Computed values

| crystal | case | method | remark | result |
|---|---|---|---|---|
| the aqueous cleavage of the In-P bond of InCl2(H2O)-PH2 (a cluster model of InP) by HCl | 3 further explicit waters, etchant at 1 mol/L, its parts already together, a path on which the metal first binds the new group | r²SCAN-D4/SMD//B3LYP-D4 | this method missed its lab check; includes the metal's uptake of water; the metal may hold too few waters | Gibbs free energy of the reactant complex relative to the separated reactants at 25 °C 14.7 kJ mol⁻¹; G_rel of the 1st TS (forming In–Cl bond, 25 °C, zero at separated reactants) 22.8 kJ mol⁻¹; relative Gibbs energy of intermediate 1 (bond intact, new group other than H2O on the metal center, 25 °C, separated reactants = 0) -17.4 kJ mol⁻¹; ΔG of TS2 vs. separated reactants (H transfer, 25 °C) 23.1 kJ mol⁻¹; Gibbs free energy change at 25 °C from the separated reactants to the second intermediate, with the bond intact and a new non-water ligand on the metal center -24.6 kJ mol⁻¹; Gibbs free energy change from the isolated reactants to transition state 3 (indium–phosphorus bond scission) at 25 °C -6.1 kJ mol⁻¹ |
| reaction of the OH⁻ anion with Ge(GeH3)2(OH)–SiH3 (model compound for SiGe) that cleaves the Ge–Si linkage in water | microsolvated by 3 extra waters, 1 mol/L etchant, associative route | r²SCAN-D4/SMD//B3LYP-D4 | this method missed its lab check | Gibbs free energy of the reactant complex relative to the separated reactants at 25 °C 5.2 kJ mol⁻¹; relative Gibbs energy of TS1 (Ge-O bond forming and H transfer, 25 °C, separated reactants taken as zero) 27.8 kJ mol⁻¹; ΔG for forming the first intermediate, an adduct, from the separate reactants at 25 °C 32.7 kJ mol⁻¹; free energy of the second transition state (Ge–Si bond breaking) relative to the isolated reactants at 25 °C 85.7 kJ mol⁻¹; G(INT2) − G(separated reactants) at 25 °C (bond broken, new group on the center) 77.7 kJ mol⁻¹; G_rel of the 3rd TS (H transfer, T = 25 °C, zero at separated reactants) 75.5 kJ mol⁻¹ |
| water attack on cluster-modeled GaSb (Ga(OH)2(H2O)-SbH2) with Ga-Sb bond rupture in aqueous solution | pure-water hydrolysis, 3 explicit water molecules added | r²SCAN-D4/SMD//B3LYP-D4 | this method missed its lab check; includes the metal's uptake of water; the metal may hold too few waters | Gibbs free energy of the reactant complex relative to the separated reactants at 25 °C -14.5 kJ mol⁻¹; G_rel of the first TS (H transfer) at 25 °C, referenced to the free reactants 79.2 kJ mol⁻¹; ΔG(separated reactants → intermediate) at 25 °C (bond intact, no new groups on the metal other than aqua ligands) 48.0 kJ mol⁻¹; Gibbs energy of the second transition state relative to the separated reactants (Ga-O forms and Ga-Sb breaks, 25 °C) 58.8 kJ/mol; ΔG of the product complex vs. separated reactants (25 °C) 2.4 kJ mol⁻¹ |
| wet-chemical oxidation of the Ge-H bond in GeH(GeH3)2-H (cluster model for Ge) with an aqueous HOCl solution | microsolvated by 3 additional waters, 1 mol/L etchant, concerted oxidation | r²SCAN-D4/SMD//B3LYP-D4 | this method missed its lab check | Gibbs free energy of the reactant complex relative to the separated reactants at 25 °C 27.7 kJ mol⁻¹; Gibbs energy of the transition state relative to the separated reactants (Ge-O forms, H-O forms, Ge-H breaks and O-Cl breaks, 25 °C) 66.2 kJ/mol; ΔG of the product complex vs. separated reactants (25 °C) -297.6 kJ mol⁻¹ |
| the aqueous cleavage of the Ge-Si bond of Ge(OH)2F-SiH3 (a cluster model of SiGe) by HF | 3 further explicit waters, etchant at 1 mol/L, associative path | LC-ωPBE-D3(BJ)/SMD//B3LYP-D4 | this method missed its lab check | Gibbs free energy of the reactant complex relative to the separated reactants at 25 °C 22.6 kJ mol⁻¹; ΔG_TS1 vs. isolated reactants (Ge–F bond making plus 2 H transfers, T = 25 °C) 31.6 kJ mol⁻¹; G_rel of the intermediate (adduct, 25 °C, separated reactants as reference) 25.7 kJ mol⁻¹; relative Gibbs energy of TS2 (Ge-Si cleavage and H transfer, 25 °C, separated reactants = 0) 196.1 kJ mol⁻¹; ΔG of the product complex vs. separated reactants (25 °C) 7.0 kJ mol⁻¹ |
| aqueous HF + H3PO4 etch step that breaks the Si-O bond of the SiO2 model cluster Si(OSiH3)2(OH)-OSiH3 | associative mechanism, 3 additional explicit waters, preformed etchant complex at 1 mol/L | r²SCAN-D4/SMD//B3LYP-D4 | this method missed its lab check | Gibbs free energy of the reactant complex relative to the separated reactants at 25 °C 22.7 kJ mol⁻¹; G_rel of the 1st TS (forming Si–F bond, 25 °C, zero at separated reactants) 53.9 kJ mol⁻¹; ΔG for forming the first intermediate, an adduct, from the separate reactants at 25 °C 38.4 kJ mol⁻¹; ΔG(IM2) relative to isolated reactants (adduct, T = 25 °C) 35.2 kJ mol⁻¹; Gibbs free energy change from the isolated reactants to transition state 3 (silicon–oxygen bond scission) at 25 °C 39.7 kJ mol⁻¹; ΔG of the product complex vs. separated reactants (25 °C) 15.3 kJ mol⁻¹ |
| the aqueous cleavage of the Si-H bond of Si(SiH3)3-H (a cluster model of silicon) by F⁻ with NH4⁺ | 3 further explicit waters, etchant at 1 mol/L, its parts already together, associative path | PBE0-D3(BJ)/SMD//B3LYP-D4 | this method missed its lab check | Gibbs free energy of the reactant complex relative to the separated reactants at 25 °C 30.2 kJ mol⁻¹; G_rel of the 1st TS (forming Si–F bond, 25 °C, zero at separated reactants) 74.4 kJ mol⁻¹; G_rel of the intermediate (adduct, 25 °C, separated reactants as reference) 65.3 kJ mol⁻¹; ΔG(separated reactants → TS2) for Si–H bond cleavage with transfer of H at 25 °C 97.4 kJ mol⁻¹; ΔG of the product complex vs. separated reactants (25 °C) 22.9 kJ mol⁻¹ |
| aqueous oxidation of the Si-H bond of Si(SiH3)2F-H (a cluster model of silicon) by H2O2 with HF | 3 extra explicit H2O, preassociated etchant at 1 mol/L, concerted oxidation | ωB97M-V/SMD//B3LYP-D4 | this method missed its lab check | Gibbs free energy of the reactant complex relative to the separated reactants at 25 °C 20.0 kJ mol⁻¹; ΔG(separated reactants → TS) at 25 °C with Si–O/H–O forming, Si–H/O–O breaking and 4 H transferring 103.2 kJ mol⁻¹; ΔG of the product complex vs. separated reactants (25 °C) -423.8 kJ mol⁻¹ |